First-principles data

Q: What does AM05 give for SrZrO3 in Pm-3m (on the lattice of SrTiO3)?
A: The hole effective mass (harmonic mean over directions) is 0.559 m_e.

Q: What does r2SCAN give for OsRh3B8 in Amm2 (-0.8% biaxial strain in the (001) plane)?
A: The computed band gap E<sub>g</sub> is 0.00 eV.